Calculated properties

orthorhombic GeTaCSn [Pmm2, no. 25], lattice fixed to that of GePbCSn / GGA-PBE / density of electronic states g(E) within roughly 0.2 eV on either side of the Fermi level: 0.970 states/eV per atom / mean magnitude of the group velocity on the Fermi surface: 2.624 10⁵ m/s